Ni6CoSb (P4/mmm, tetragonal), (110) plane strained biaxially by +1% / PET-OMat-S (machine-learned potential) / atomic volume 12.0 Å³/atom
Rh3CoTa12 (Fm-3, cubic) / PET-OMat-S (machine-learned potential) / Hill shear modulus 82.74 GPa / polycrystalline Young's modulus (Hill) 218.8 GPa / second-order elastic constant C11 390.4 GPa / second-order elastic constant C12 112.9 GPa / second-order elastic constant C44 57.74 GPa / νH 0.322
La6Zn4CdSi (Cmmm) / r2SCAN / K0 51 GPa
Ir6Ge2Si (P-62m, hexagonal), keeping the Ni6Ge2Si lattice / PET-OMat-S (machine-learned potential) / second-order elastic constant C11 713.4 GPa / second-order elastic constant C12 587.8 GPa / second-order elastic constant C13 773.5 GPa / second-order elastic constant C33 387.6 GPa / second-order elastic constant C44 264.2 GPa
Sr2SH2 (P-3m1, trigonal), under +4.5% shear between [1-100] and [0001] / PET-MAD-S 1.6 (machine-learned potential) / strain energy 4.867 meV per atom / τ 1.631 GPa
ordered In0.25Al0.75P0.5Sb0.5 (Cmm2, orthorhombic) / MACE-MPA-0 (machine-learned potential) / atomic volume 26.2 Å³/atom
AgCuSbO3 (Pc, monoclinic), at 10 GPa / HSE06 (remark: doubtful) / harmonic average of the effective mass of holes over crystal directions 2.525 m₀
C20H16Br2 (P-1, triclinic), (001) plane strained biaxially by -1.5% / rVV10 / strain energy 0.345 meV per atom / average of the two in-plane principal stresses (tension taken as positive) -0.382 GPa